Computed values

Crystal  Symmetry  Theory  Average of the 3 shortest interatomic distances from the Pb site [Å]
Pb2 Se1 Te1  P21/m  r2SCAN+rVV10  3.106
Ge3 Pb1 S1 Se3  Pm  rev-vdW-DF2  2.932